Simulation summary

bare Ru(0001) surface, reaction Hf(NMe2)4 → C8H23HfN4* + H* (by C-H scission; Hf(NMe2)4 = tetrakis(dimethylamido)hafnium) at a full inhibitor layer of pivalic acid (bound by tBuCOOH → C5H9O2* + ½ H2; 3.8 per nm²), less one molecule per cell,, 1.57 nm² cell / rev-vdW-DF2//r²SCAN+rVV10 (remark: not checked against measurements; the inhibitors move aside, over an unknown barrier) / transition-state energy (relative to the separated reactants) -0.02 eV / activation barrier (from the adsorbed state) 0.82 eV / shift of the transition-state energy by the inhibitor (inhibited less uninhibited surface, each at its best site) 2.82 eV / reaction energy (from the separated reactants to the adsorbed products) -0.31 eV